{"compound": "ZnSO4·7H2O", "space_group": "P212121", "method": "SCAN", "cell length a [angstrom]": 6.687, "b [angstrom]": 11.766, "lattice constant c [angstrom]": 11.908}
{"compound": "orthorhombic Cr₇C₃", "method": "HSEsol", "spin moment of chromium [μB]": 2.81}